Simulation summary

Cl6Cs2Pb (space group #225); diffusion Monte Carlo on cohesion (with LDA's fixed nodes); cohesive energy by diffusion Monte Carlo: 3.04 eV per atom
C6H5N3 (space group #14); diffusion Monte Carlo on cohesion (with LDA's fixed nodes); cohesive energy by diffusion Monte Carlo: 5.09 eV per atom
AsCl4Cs (space group #4); diffusion Monte Carlo on cohesion (with LDA's fixed nodes); cohesive energy by diffusion Monte Carlo: 2.80 eV per atom
gamma-eucryptite (AlLiO4Si) (space group #7); diffusion Monte Carlo on cohesion (with LDA's fixed nodes); cohesive energy by diffusion Monte Carlo: 6.06 eV per atom
BFN2Sr2 (space group #62); diffusion Monte Carlo on cohesion (with LDA's fixed nodes); cohesive energy by diffusion Monte Carlo: 5.34 eV per atom
N2OSi2 (space group #36); diffusion Monte Carlo on cohesion (with LDA's fixed nodes); cohesive energy by diffusion Monte Carlo: 6.25 eV per atom
CsSb5Te8 (space group C2/m); diffusion Monte Carlo on cohesion (with LDA's fixed nodes); cohesive energy by diffusion Monte Carlo: 2.61 eV per atom
Na3YBr6 (space group P21/c); diffusion Monte Carlo on cohesion (with LDA's fixed nodes); cohesive energy by diffusion Monte Carlo: 3.583 eV per atom
RbCO2F (space group P21/m); diffusion Monte Carlo on cohesion (with LDA's fixed nodes); cohesive energy by diffusion Monte Carlo: 4.91 eV per atom
sodalite-type Al6Ca4O12Te; diffusion Monte Carlo on cohesion (with LDA's fixed nodes); cohesive energy by diffusion Monte Carlo: 6.041 eV per atom
Na2Se (space group P63/mmc); diffusion Monte Carlo on cohesion (with LDA's fixed nodes); cohesive energy by diffusion Monte Carlo: 2.79 eV per atom [lab value: Na2Se (Fm-3m): cohesive energy 2.72 eV per atom (heats of formation)]
LiCaP (space group Pnma); diffusion Monte Carlo on cohesion (with LDA's fixed nodes); cohesive energy by diffusion Monte Carlo: 3.45 eV per atom
α-O3Sb2; diffusion Monte Carlo on cohesion (with LDA's fixed nodes); cohesive energy by diffusion Monte Carlo: 4.08 eV per atom [lab value: O3Sb2 (phase not stated): cohesive energy 4.0547 eV per atom (0 K)]
cotunnite-type SrH2 (space group Pnma); diffusion Monte Carlo on cohesion (with LDA's fixed nodes); cohesive energy by diffusion Monte Carlo: 2.77 eV per atom [lab value: cohesive energy 2.69 eV per atom]
MgO; diffusion Monte Carlo on cohesion (with LDA's fixed nodes); cohesive energy by diffusion Monte Carlo: 5.13 eV per atom [lab value: cohesive energy 1000 kJ/mol]
Al3BN4 (space group #8); diffusion Monte Carlo on cohesion (with LDA's fixed nodes); cohesive energy by diffusion Monte Carlo: 5.83 eV per atom
Al2SiTe (space group #122); diffusion Monte Carlo on cohesion (with LDA's fixed nodes); cohesive energy by diffusion Monte Carlo: 3.74 eV per atom
CsTe4 (space group #57); diffusion Monte Carlo on cohesion (with LDA's fixed nodes); cohesive energy by diffusion Monte Carlo: 2.48 eV per atom
Al2Mg3Se6 (space group #146); diffusion Monte Carlo on cohesion (with LDA's fixed nodes); cohesive energy by diffusion Monte Carlo: 3.77 eV per atom
BaSi4O9 (space group P-6c2); diffusion Monte Carlo on cohesion (with LDA's fixed nodes); cohesive energy by diffusion Monte Carlo: 6.43 eV per atom
Y4Al4O11 (space group P1); diffusion Monte Carlo on cohesion (with LDA's fixed nodes); cohesive energy by diffusion Monte Carlo: 6.81 eV per atom
Ca10F2O24S3Si3 (space group #6); diffusion Monte Carlo on cohesion (with LDA's fixed nodes); cohesive energy by diffusion Monte Carlo: 5.61 eV per atom
ferroelectric LiNbO3 (space group #161); diffusion Monte Carlo on cohesion (with LDA's fixed nodes); cohesive energy by diffusion Monte Carlo: 6.14 eV per atom
β-O2Sb (space group #15); diffusion Monte Carlo on cohesion (with LDA's fixed nodes); cohesive energy by diffusion Monte Carlo: 4.29 eV per atom [lab value: O2Sb (phase not stated): cohesive energy 4.1853 eV per atom (0 K)]
INaO3 (space group #160); diffusion Monte Carlo on cohesion (with LDA's fixed nodes); cohesive energy by diffusion Monte Carlo: 2.91 eV per atom
rock-salt SSr; diffusion Monte Carlo on cohesion (with LDA's fixed nodes); cohesive energy by diffusion Monte Carlo: 4.75 eV per atom [lab value: cohesive energy 212 kcal/mol (0 K)]
wurtzite GaN (space group P63mc); diffusion Monte Carlo on cohesion (with LDA's fixed nodes); cohesive energy by diffusion Monte Carlo: 4.71 eV per atom [lab value: cohesive energy 4.48 eV per atom (printed per chemical bond, four bonds per atom pair)]
Rb2Te2 (space group #189); diffusion Monte Carlo on cohesion (with LDA's fixed nodes); cohesive energy by diffusion Monte Carlo: 2.64 eV per atom
AsRb2S3 (space group #12); diffusion Monte Carlo on cohesion (with LDA's fixed nodes); cohesive energy by diffusion Monte Carlo: 3.17 eV per atom
Ca4ZrN4 (space group P-1); diffusion Monte Carlo on cohesion (with LDA's fixed nodes); cohesive energy by diffusion Monte Carlo: 4.91 eV per atom
Ba3N8O6P6 (space group #147); diffusion Monte Carlo on cohesion (with LDA's fixed nodes); cohesive energy by diffusion Monte Carlo: 5.32 eV per atom
BaP8 (space group P-1); diffusion Monte Carlo on cohesion (with LDA's fixed nodes); cohesive energy by diffusion Monte Carlo: 3.57 eV per atom